Calculated properties

| Formula | Case | Method | Remark | Initial-state Zn 1s core-level binding energy shift relative to the Zn average in the defect-free film [eV] | Initial-state zinc 1s core-electron binding energy minus that of the same atom without the defect [eV] |
|---|---|---|---|---|---|
| amorphous indium zinc oxide with an atomic In:Zn ratio of 1:1 | Zn atom (neighbours O at 1.96, 1.97 and 1.98 Å; H at 1.76 Å; nearest metal Zn at 2.76 Å; 1.76 Å from the defect) at an O vacancy holding one H (charge +1; as H on metal; the missing O was bonded to 1 In and 3 Zn; nearest metals Zn at 1.7 Å, In at 2.2 Å, Zn at 2.4 Å, Zn at 2.5 Å and In at 3.3 Å) | r²SCAN | not checked against measurements; a learned potential made the glass; without the cell's charged background, about 0.2 eV higher per unit of positive charge; with the core hole its sign may differ | 0.51 | 0.54 |
| amorphous indium zinc oxide with an atomic In:Zn ratio of 1:3 | Zn atom (bonded to 4 O; 2.87 Å from the defect) at interstitial H (charge -1; as H on metal; nearest metals Zn at 1.6 Å, Zn at 1.9 Å, In at 2.7 Å, Zn at 2.9 Å and Zn at 2.9 Å) | r²SCAN | not checked against measurements; a learned potential made the glass; usually not the lowest form at this charge; includes a lasting rearrangement of the glass; without the cell's charged background, about 0.2 eV higher per unit of positive charge; with the core hole its sign may differ | -0.02 | -0.06 |
| amorphous indium gallium zinc oxide with an atomic ratio of In:Ga:Zn = 1:3:6 | Zn atom (bonded to 4 O; 3.80 Å from the defect) at an O vacancy holding two H (charge +2; as one H on metal and a hydroxyl; the missing O was bonded to 1 In, 1 Ga and 2 Zn; nearest metals Ga at 1.9 Å, Zn at 2.0 Å, Zn at 2.2 Å, In at 3.1 Å and Ga at 3.5 Å) | r²SCAN | not checked against measurements; a learned potential made the glass; without the cell's charged background, about 0.2 eV higher per unit of positive charge; with the core hole its sign may differ | 0.18 | 0.04 |
| amorphous InGaZnO4 | Zn atom (bonded to 4 O; 2.82 Å from the defect) at interstitial H (charge +1; as a hydroxyl; nearest metals Ga at 2.4 Å, Zn at 2.4 Å, Zn at 2.5 Å, Zn at 2.8 Å and Ga at 2.9 Å) | r²SCAN | not checked against measurements; a learned potential made the glass; without the cell's charged background, about 0.2 eV higher per unit of positive charge; with the core hole its sign may differ | -0.43 | 0.07 |
| amorphous indium gallium zinc oxide with an atomic ratio of In:Ga:Zn = 1:1:2 | Zn atom (bonded to 4 O; 3.47 Å from the defect) at interstitial H (charge -1; as H on metal; nearest metals Zn at 1.7 Å, In at 2.1 Å, Zn at 2.3 Å, Ga at 2.6 Å and In at 3.2 Å) | r²SCAN | not checked against measurements; a learned potential made the glass; usually not the lowest form at this charge; without the cell's charged background, about 0.2 eV higher per unit of positive charge; with the core hole its sign may differ | -0.57 | -0.05 |
| amorphous indium gallium zinc oxide with an atomic ratio of In:Ga:Zn = 2:1:2 | Zn atom (bonded to 4 O; 2.56 Å from the defect) at interstitial H (charge +1; as a hydroxyl; nearest metals Zn at 2.4 Å, In at 2.5 Å, Ga at 2.5 Å, Ga at 2.5 Å and Zn at 2.6 Å) | r²SCAN | not checked against measurements; a learned potential made the glass; without the cell's charged background, about 0.2 eV higher per unit of positive charge; with the core hole its sign may differ | 0.05 | 0.15 |
| amorphous indium gallium zinc oxide with an atomic ratio of In:Ga:Zn = 1:1:4 | Zn atom (bonded to 4 O; 2.42 Å from the defect) at interstitial H (charge -1; as a hydroxyl; nearest metals Zn at 2.2 Å, Zn at 2.4 Å, Zn at 2.4 Å, Ga at 2.6 Å and In at 2.9 Å) | r²SCAN | not checked against measurements; a learned potential made the glass; it may ionize in a larger cell; metals trap two of the electrons, and in HSE06 such forms are almost never as stable as charge +1; without the cell's charged background, about 0.2 eV higher per unit of positive charge; with the core hole its sign may differ | 0.18 | -0.26 |
| amorphous indium gallium zinc oxide with an atomic ratio of In:Ga:Zn = 5:1:6 | Zn atom (bonded to 4 O; 2.54 Å from the defect) at an O vacancy (charge +2; the missing O was bonded to 1 In and 3 Zn; nearest metals Zn at 2.0 Å, In at 2.3 Å, Zn at 2.4 Å, Zn at 2.5 Å and In at 3.6 Å) | r²SCAN | not checked against measurements; a learned potential made the glass; without the cell's charged background, about 0.2 eV higher per unit of positive charge; with the core hole its sign may differ | 0.55 | 0.56 |
| amorphous indium gallium zinc oxide with an atomic ratio of In:Ga:Zn = 3:1:1 | Zn atom (bonded to 4 O; 2.45 Å from the defect) at interstitial H (charge +1; as a hydroxyl; nearest metals Zn at 2.4 Å, Zn at 2.4 Å, In at 2.6 Å, Zn at 2.8 Å and Zn at 2.9 Å) | r²SCAN | not checked against measurements; a learned potential made the glass; without the cell's charged background, about 0.2 eV higher per unit of positive charge; with the core hole its sign may differ | 0.36 | 0.22 |
| amorphous gallium zinc oxide with an atomic Ga:Zn ratio of 1:2 | Zn atom (bonded to 4 O and 1 H; to 4 O without the defect; 1.72 Å from the defect) at interstitial H (charge -1; as H on metal; nearest metals Zn at 1.7 Å, Zn at 1.7 Å, Zn at 2.6 Å, Ga at 2.6 Å and Zn at 3.4 Å) | r²SCAN | not checked against measurements; a learned potential made the glass; usually not the lowest form at this charge; without the cell's charged background, about 0.2 eV higher per unit of positive charge; with the core hole its sign may differ | 0.13 | -0.16 |
| amorphous indium gallium zinc oxide with an atomic ratio of In:Ga:Zn = 2:3:1 | Zn atom (bonded to 4 O; 3.71 Å from the defect) at interstitial H (charge -1; as H on metal; nearest metals Zn at 1.6 Å, Ga at 2.6 Å, Ga at 2.7 Å, Ga at 3.1 Å and Ga at 3.1 Å) | r²SCAN | not checked against measurements; a learned potential made the glass; usually not the lowest form at this charge; without the cell's charged background, about 0.2 eV higher per unit of positive charge; with the core hole its sign may differ | -0.13 | -0.30 |
| amorphous indium zinc oxide with an atomic In:Zn ratio of 1:2 | Zn atom (bonded to 4 O; 3.87 Å from the defect) at an O vacancy holding two H (charge +2; as one H on metal and a hydroxyl; the missing O was bonded to 2 In and 2 Zn; nearest metals Zn at 1.9 Å, In at 2.0 Å, In at 2.3 Å, Zn at 3.0 Å and Zn at 3.5 Å) | r²SCAN | not checked against measurements; a learned potential made the glass; without the cell's charged background, about 0.2 eV higher per unit of positive charge; with the core hole its sign may differ | -0.12 | 0.11 |
| amorphous indium gallium zinc oxide with an atomic ratio of In:Ga:Zn = 1:3:2 | Zn atom (bonded to 3 O; to 4 O without the defect; 2.70 Å from the defect) at an O vacancy (charge +2; the missing O was bonded to 2 Ga and 1 Zn; nearest metals Ga at 2.3 Å, Zn at 2.7 Å, Ga at 3.2 Å, Ga at 3.4 Å and Zn at 3.5 Å) | r²SCAN | not checked against measurements; a learned potential made the glass; without the cell's charged background, about 0.2 eV higher per unit of positive charge; with the core hole its sign may differ | 0.26 | 0.58 |
| amorphous indium gallium zinc oxide with an atomic ratio of In:Ga:Zn = 4:2:3 | Zn atom (with a share of the trapped electrons; neighbours O at 1.96, 1.96 and 2.05 Å; nearest metal In at 2.74 Å; 2.91 Å from the defect) at interstitial H (charge -1; as a hydroxyl; nearest metals Zn at 2.3 Å, Ga at 2.5 Å, Zn at 2.6 Å, In at 2.8 Å and Zn at 2.9 Å) | r²SCAN | not checked against measurements; a learned potential made the glass; it may ionize in a larger cell; metals trap two of the electrons, and in HSE06 such forms are almost never as stable as charge +1; includes a lasting rearrangement of the glass; without the cell's charged background, about 0.2 eV higher per unit of positive charge; with the core hole its sign may differ | 0.43 | 0.62 |
| amorphous indium gallium zinc oxide with an atomic ratio of In:Ga:Zn = 10:1:1 | Zn atom (bonded to 4 O; 2.16 Å from the defect) at an O vacancy holding one H (charge +1; as H on metal; the missing O was bonded to 2 In, 1 Ga and 1 Zn; nearest metals In at 2.1 Å, Zn at 2.2 Å, In at 2.2 Å, Ga at 2.4 Å and In at 3.6 Å) | r²SCAN | not checked against measurements; a learned potential made the glass; without the cell's charged background, about 0.2 eV higher per unit of positive charge; with the core hole its sign may differ | 0.71 | 0.68 |